- CdZnGe2P4 (space group I-4), germanium vacancy defect, crystallographic site 2d, (x, y, z) = (0, 0.5, 0.75): r²SCAN with HSE06 band edges trap level E_t − E_v (+2/0) 0.27 eV, trap depth E_c − E_t (+2/0) 1.58 eV, trap level E_t − E_v (0/-2) 1.61 eV, trap depth E_c − E_t (0/-2) 0.23 eV
- Cu2Al2TeSe3 (space group C2), Se vacancy, site 4c at 0.25 0.26 0.75: DFT-HSE06 (remark: further charges may be stable) trap level E_t − E_v (+2/0) 0.48 eV, trap depth E_c − E_t (+2/0) 1.61 eV, trap level E_t − E_v (0/-1) 1.32 eV, trap depth E_c − E_t (0/-1) 0.77 eV, trap level E_t − E_v (-1/-2) 1.86 eV, trap depth E_c − E_t (-1/-2) 0.23 eV
- Sr2Sb2O2Se3 (space group C2/m), tin dopant on an antimony site: r²SCAN with HSE06 band edges (remark: By its imaginary polar vibration the perfect crystal would distort at 0 K, and these numbers are for the undistorted form) trap level E_t − E_v (0/-1) 0.00 eV, trap depth E_c − E_t (0/-1) 1.16 eV
- Ba3ZnON2 (space group P4/mmm), sulfur dopant on a nitrogen site: r²SCAN with HSE06 band edges (remark: further charges may be stable) trap level E_t − E_v (+1/0) 1.29 eV, trap depth E_c − E_t (+1/0) 0.00 eV